Simulation summary

According to r2SCAN, tetragonal CrNi5As (P4/mmm, No. 123) has a states at the Fermi level of 0.97 per eV per atom.

At the r2SCAN level, tetragonal SrTa2Nb2O6 (P4/mmm, No. 123) shows a states at the Fermi level of 0.17 per eV per atom.

According to r2SCAN+rVV10, TaS2 (R-3m) has a states at the Fermi level of 0.46 per eV per atom.

At the r2SCAN level, Hf4ZnGeC2 (P-6m2) shows a states at the Fermi level of 0.37 per eV per atom.